DFT results

Within PBEsol, wurtzite AlN with Y on 50% of the cation sites (stress-free, one quasi-random Al24Y24N48 cell, uniform polarization reversal through the layered hexagonal structure) (remark: not checked against measurements) is found to have a switching barrier Eb of 113.0 meV per formula unit and an energy of the switched state relative to the initial state, with the dopant sites unchanged of 9.9 meV per formula unit.

Within rev-vdW-DF2, the elementary step WCl₆* + Si* → WCl₅* + SiCl* on W(110) (remark: this method puts whole depositions too far uphill) is found to have a reaction energy E_rxn, non-interacting separate adsorbates of -3.27 eV.

Within PBE0-D3(BJ)//ωB97X-D3(BJ), the gas-phase ligand exchange Pt(MeCp)(CH3)3 + AlCl3 → Pt(CH3)3Cl + Al(MeCp)Cl2 (remark: not checked against measurements) is found to have a relative enthalpy ΔH of the singlet TS in step 1 of 2 at 298 K (separated reactants as zero) of -32.1 kJ mol⁻¹.

a ferroelectric o-phase (Pca21) Hf₀.₅Zr₀.₅O₂ (001) layer between two grounded W (111) contacts (film: 8 cation layers, ordered alloy, single domain, electrodes: BCC W strained to film, interfaces: abrupt, polarization reference: cubic fluorite) was studied in r2SCAN+rVV10 (remark: not checked against measurements; the electrode is strained by up to 6.7%), where its out-of-plane polarization Pz of the film's central structure, evaluated at zero field with cubic fluorite as the reference equals 62.8 μC cm⁻², its electric displacement field at the center of the film equals 64.4 μC cm⁻² and its relative change in out-of-plane lattice spacing from bulk to film center at the same in-plane lattice equals -0.5 %.

Within RPBE//rev-vdW-DF2, an adlayer of Me-amd on Ni/Si-terminated NiSi(010) (axes b < a < c) (1.73 nm² cell, Me-amd: N,N'-dimethylacetamidinate) (remark: not checked against measurements) is found to have an adsorbate formation energy, averaged over all adsorbates at 0.6/nm², with respect to CH₄(g), NH₃(g) and H₂(g) of 4.09 eV, an adsorbate formation energy, averaged over all adsorbates at 1.2/nm², with respect to CH₄(g), NH₃(g) and H₂(g) of 4.30 eV, an adsorbate formation energy, averaged over all adsorbates at 1.7/nm², with respect to CH₄(g), NH₃(g) and H₂(g) of 4.48 eV, an adsorbate formation energy, averaged over all adsorbates at 2.3/nm², with respect to CH₄(g), NH₃(g) and H₂(g) of 4.68 eV, an adsorbate formation energy, averaged over all adsorbates at 2.9/nm², with respect to CH₄(g), NH₃(g) and H₂(g) of 4.91 eV and an adsorbate formation energy, averaged over all adsorbates at 3.5/nm², with respect to CH₄(g), NH₃(g) and H₂(g) of 5.29 eV.

The reaction P-O + HF → P-F + H-O of one molecule with one P-O bond in P-doped silica glass (PSG, atomic P/Si = 1/8, Si₃₂P₄O₇₄ supercell) (one representative 1.57 Å P–O bond in a 132° P–O–Si linkage, with 4 O ligands on the attacked P and 1 P and 1 Si on the leaving O) was studied in r2SCAN+rVV10 (remark: this method missed its lab check on reaction energies; the glass is a bond-switching model), where its ΔrE relative to the infinitely separated molecule and glass, negative if exoergic equals -0.13 eV.

Within ωB97X-D3(BJ), gaseous Ir(MeCp)2⁻ (singlet, anion of: bis(methylcyclopentadienyl)iridium) is found to have a zero-point energy correction of 6.014 eV.

Within ωB97M-V/SMD//B3LYP-D4, the aqueous cleavage of the Si-C bond of Si(OH)3-CH2SiH3 (a cluster model of SiC or SiCO) by water (4 further explicit waters, in pure water, associative path) (remark: this method missed its lab check) is found to have a relative electronic energy of the pre-reactive complex (separated reactants set to zero) of -54.4 kJ mol⁻¹, a relative electronic energy of TS1 (Si–O formation and 2 H transfers, separated reactants taken as zero) of 37.4 kJ mol⁻¹, an electronic energy change on forming the intermediate adduct from the isolated reactants of 25.8 kJ mol⁻¹, an electronic energy of the second transition state (Si–C bond breaking with hydrogen transfer) with respect to the isolated reactants of 118.2 kJ mol⁻¹ and an electronic energy of the product complex relative to the isolated reactants of -122.3 kJ mol⁻¹.

An O atom (bonded to 2 In and 1 Ga; to 3 In and 1 Ga without the defect; 2.14 Å from the defect) at interstitial H (charge +1; as a hydroxyl; nearest metals In at 2.6 Å, In at 2.7 Å, In at 2.7 Å, In at 3.0 Å and Ga at 3.0 Å) in In-Ga-O in the amorphous phase (In:Ga at. ratio 1:1) was studied in HSE06 on r2SCAN geometries (remark: such values missed their lab check; a learned potential made the glass; includes a lasting rearrangement of the glass), where its C_Q (e²qQ/h) of ¹⁷O equals -1.73 MHz.

Substitutional Rh on the Au site at the (111) intrinsic stacking fault in Au (gold) [Fm3̄m, no. 225] was studied in PBEsol on r2SCAN geometries (remark: not checked against measurements), where its segregation energy at the site closest to the fault plane (negative = bound) equals 0.110 eV and its segregation energy at the lowest-energy site near the fault (negative = bound) equals 0.012 eV.

The initial uptake of tricarbonyl(trimethylenemethane)ruthenium after the inhibitor pivalic acid (100 Pa; a full layer wherever it stays) on adsorbate-free TiN(100) paired with non-crystalline SiO₂ bearing 4.1 OH per square nanometre (at 10 Pa precursor) was studied in transition-state theory on rev-vdW-DF2//r2SCAN+rVV10 (no better than guessing on published processes) (remark: this method missed its lab check on sticking probabilities; first steps on ideal surfaces, not a film's selectivity; one patch of a glass that a learned potential made; the reference surface relaxed to a lower form; the slab has a lower form; this approach missed its lab check on selectivity; uptake on SiO2 may be too high; uptake on TiN(100) may be too low), where its log10 of the uptake rate on TiN(100) over that on SiO₂ at 150 °C equals -51.6.

The reaction HfCl4 → HfCl3* + Cl* at a full inhibitor layer of acetic acid (bound by AcOH → C2H3O2* + ½ H2; 7.6 per nm²), less one molecule per cell, on clean (0001) surface of ruthenium (at a gas pressure of 10 Pa, in a 1.57 nm² simulation cell) was studied in transition-state theory on rev-vdW-DF2//r2SCAN+rVV10 (remark: not checked against measurements; the inhibitors move aside, over an unknown barrier; with estimated vibrations), where its log k (base 10, k in s⁻¹) for the surface reaction from the adsorbed state at 250 °C equals 4.9.